DFT results

When a Si dangling bond (backed by three Si, a centre of the Pb family) near the interface of HfO2/SiO2 on Si(110) (0.9 Å into the Si from interface 1, the upper (110) face of Si against SiO2, total charge 0, reaction: Si• + H2 → Si-H + H) is calculated with RPBE (remark: one path at one site in one model; the same calculation in HSE06 missed its lab check), the ΔE_rxn (separated reactants → separated products) is 1.83 eV.